Task: estimate the r2SCAN shifted to the HSE06 gap result for monoclinic LiCaGdSe3 (space group C2/m).
Answer: calculated absorption onset relative to the band gap 0.52 eV, threshold energy for direct absorption of 10 per micrometer 3.08 eV, direct absorption coefficient at 589 nm 0.00 per μm and ideal solar cell efficiency η (thickness L = 0.5 μm, direct absorption) 9.7 %

Q: What does r2SCAN shifted to the HSE06 gap give for WO3 (space group Pbcm)?
A: The calculated absorption onset relative to the band gap is 1.05 eV, the threshold energy for direct absorption of 10 per micrometer is 3.90 eV, the direct absorption coefficient at 589 nm is 0.00 per μm and the ideal solar cell efficiency η (thickness L = 0.5 μm, direct absorption) is 1.9 %.

Q: What does r2SCAN shifted to the HSE06 gap give for monoclinic Rb2Na2IrO4 (space group P21/c)?
A: The calculated absorption onset relative to the band gap is 0.01 eV, the threshold energy for direct absorption of 10 per micrometer is 3.00 eV, the direct absorption coefficient at 589 nm is 0.00 per μm and the ideal solar cell efficiency η (thickness L = 0.5 μm, direct absorption) is 8.0 %.

Task: estimate the r2SCAN shifted to the HSE06 gap + SOC result for monoclinic BiAuOS (space group P21).
Answer: calculated absorption onset relative to the band gap 0.21 eV, threshold energy for direct absorption of 10 per micrometer 2.32 eV, direct absorption coefficient at 589 nm 2.6 per μm and ideal solar cell efficiency η (thickness L = 0.5 μm, direct absorption) 23.5 %

Q: What does r2SCAN+rVV10 shifted to the HSE06 gap give for tetragonal Ag4IBrCl2 (space group I-4)?
A: The calculated absorption onset relative to the band gap is 0.03 eV, the threshold energy for direct absorption of 10 per micrometer is 4.38 eV, the direct absorption coefficient at 589 nm is 0.00 per μm and the ideal solar cell efficiency η (thickness L = 0.5 μm, direct absorption) is 11.8 %.

Q: What does r2SCAN shifted to the HSE06 gap give for rhombohedral BaBiO3 (space group R-3)?
A: The calculated absorption onset relative to the band gap is 1.06 eV, the threshold energy for direct absorption of 10 per micrometer is 1.83 eV, the direct absorption coefficient at 589 nm is 58 per μm and the ideal solar cell efficiency η (thickness L = 0.5 μm, direct absorption) is 7.9 %.

Task: estimate the r2SCAN+rVV10 shifted to the HSE06 gap result for orthorhombic Sr3PtP2 (space group Pnma).
Answer: calculated absorption onset relative to the band gap 0.10 eV, threshold energy for direct absorption of 10 per micrometer 1.64 eV, direct absorption coefficient at 589 nm 19 per μm and ideal solar cell efficiency η (thickness L = 0.5 μm, direct absorption) 17.1 %

Q: What does r2SCAN+rVV10 shifted to the HSE06 gap give for monoclinic CsRbMoSe4 (space group P21/m)?
A: The calculated absorption onset relative to the band gap is 0.08 eV, the threshold energy for direct absorption of 10 per micrometer is 2.20 eV, the direct absorption coefficient at 589 nm is 5.0 per μm and the ideal solar cell efficiency η (thickness L = 0.5 μm, direct absorption) is 22.5 %.

Q: What does r2SCAN shifted to the HSE06 gap give for orthorhombic AcCu2GaS4 (space group I222)?
A: The calculated absorption onset relative to the band gap is 0.89 eV, the threshold energy for direct absorption of 10 per micrometer is 3.02 eV, the direct absorption coefficient at 589 nm is 0.54 per μm and the ideal solar cell efficiency η (thickness L = 0.5 μm, direct absorption) is 14.7 %.

Q: What does r2SCAN+U shifted to the HSE06 gap give for orthorhombic Ac3WO7 (space group Cmcm)?
A: The calculated absorption onset relative to the band gap is 0.40 eV, the threshold energy for direct absorption of 10 per micrometer is 3.87 eV, the direct absorption coefficient at 589 nm is 0.34 per μm and the ideal solar cell efficiency η (thickness L = 0.5 μm, direct absorption) is 9.2 %.

Q: What does r2SCAN shifted to the HSE06 gap + SOC give for tetragonal Sr4BiSbO (space group I4mm)?
A: The calculated absorption onset relative to the band gap is 0.18 eV, the threshold energy for direct absorption of 10 per micrometer is 2.13 eV, the direct absorption coefficient at 589 nm is 9.6 per μm and the ideal solar cell efficiency η (thickness L = 0.5 μm, direct absorption) is 26.8 %.

Q: What does r2SCAN shifted to the HSE06 gap give for Cu2InAlS4 (space group I-42m)?
A: The calculated absorption onset relative to the band gap is 0.04 eV, the threshold energy for direct absorption of 10 per micrometer is 3.02 eV, the direct absorption coefficient at 589 nm is 3.1 per μm and the ideal solar cell efficiency η (thickness L = 0.5 μm, direct absorption) is 25.3 %.

Task: estimate the r2SCAN shifted to the HSE06 gap + SOC result for monoclinic TlPb2LaS4 (space group P2/m).
Answer: calculated absorption onset relative to the band gap 0.27 eV, threshold energy for direct absorption of 10 per micrometer 2.08 eV, direct absorption coefficient at 589 nm 11 per μm and ideal solar cell efficiency η (thickness L = 0.5 μm, direct absorption) 19.6 %

Task: estimate the r2SCAN shifted to the HSE06 gap + SOC result for monoclinic KSbI4 (space group C2/m).
Answer: calculated absorption onset relative to the band gap 0.16 eV, threshold energy for direct absorption of 10 per micrometer 2.68 eV, direct absorption coefficient at 589 nm 2.4 per μm and ideal solar cell efficiency η (thickness L = 0.5 μm, direct absorption) 21.6 %

Q: What does r2SCAN+rVV10 shifted to the HSE06 gap give for monoclinic LiPuSn2Se4 (space group P2/m)?
A: The calculated absorption onset relative to the band gap is 0.16 eV, the threshold energy for direct absorption of 10 per micrometer is 1.80 eV, the direct absorption coefficient at 589 nm is 4.0 per μm and the ideal solar cell efficiency η (thickness L = 0.5 μm, direct absorption) is 28.1 %.

Task: estimate the r2SCAN+rVV10 shifted to the HSE06 gap result for monoclinic MnW2Se2S4 (space group Pc).
Answer: calculated absorption onset relative to the band gap 0.87 eV, threshold energy for direct absorption of 10 per micrometer 2.08 eV, direct absorption coefficient at 589 nm 12 per μm and ideal solar cell efficiency η (thickness L = 0.5 μm, direct absorption) 6.9 %

Task: estimate the r2SCAN+U+rVV10 shifted to the HSE06 gap result for orthorhombic Ti2ICl5 (space group Amm2).
Answer: calculated absorption onset relative to the band gap 0.14 eV, threshold energy for direct absorption of 10 per micrometer 3.33 eV, direct absorption coefficient at 589 nm 0.00 per μm and ideal solar cell efficiency η (thickness L = 0.5 μm, direct absorption) 8.7 %

Q: What does r2SCAN+rVV10 shifted to the HSE06 gap give for triclinic OsBr5 (space group P-1)?
A: The calculated absorption onset relative to the band gap is 0.04 eV, the threshold energy for direct absorption of 10 per micrometer is 1.56 eV, the direct absorption coefficient at 589 nm is 43 per μm and the ideal solar cell efficiency η (thickness L = 0.5 μm, direct absorption) is 32.3 %.

Task: estimate the r2SCAN+U shifted to the HSE06 gap result for orthorhombic CoPt3O6 (space group Cmmm).
Answer: calculated absorption onset relative to the band gap 0.22 eV, threshold energy for direct absorption of 10 per micrometer 1.71 eV, direct absorption coefficient at 589 nm 7.6 per μm and ideal solar cell efficiency η (thickness L = 0.5 μm, direct absorption) 27.1 %

Q: What does r2SCAN+rVV10 shifted to the HSE06 gap give for tetragonal BaSnTe2 (space group P4/mmm)?
A: The calculated absorption onset relative to the band gap is 0.13 eV, the threshold energy for direct absorption of 10 per micrometer is 1.44 eV, the direct absorption coefficient at 589 nm is 89 per μm and the ideal solar cell efficiency η (thickness L = 0.5 μm, direct absorption) is 28.0 %.

Q: What does r2SCAN+rVV10 shifted to the HSE06 gap give for orthorhombic Rb8Sb2Se (space group Immm)?
A: The calculated absorption onset relative to the band gap is 0.27 eV, the threshold energy for direct absorption of 10 per micrometer is 2.17 eV, the direct absorption coefficient at 589 nm is 8.3 per μm and the ideal solar cell efficiency η (thickness L = 0.5 μm, direct absorption) is 24.3 %.

Q: What does r2SCAN+U shifted to the HSE06 gap give for CeMn2SnO6 (space group R3)?
A: The calculated absorption onset relative to the band gap is 0.15 eV, the threshold energy for direct absorption of 10 per micrometer is 2.70 eV, the direct absorption coefficient at 589 nm is 0.00 per μm and the ideal solar cell efficiency η (thickness L = 0.5 μm, direct absorption) is 10.3 %.

Q: What does r2SCAN shifted to the HSE06 gap give for orthorhombic LaNpN2Te (space group Cmcm)?
A: The calculated absorption onset relative to the band gap is 0.18 eV, the threshold energy for direct absorption of 10 per micrometer is 1.25 eV, the direct absorption coefficient at 589 nm is 13 per μm and the ideal solar cell efficiency η (thickness L = 0.5 μm, direct absorption) is 26.9 %.

Q: What does r2SCAN shifted to the HSE06 gap give for trigonal Li2CeAs2 (space group P-3m1)?
A: The calculated absorption onset relative to the band gap is 0.48 eV, the threshold energy for direct absorption of 10 per micrometer is 1.79 eV, the direct absorption coefficient at 589 nm is 30 per μm and the ideal solar cell efficiency η (thickness L = 0.5 μm, direct absorption) is 19.2 %.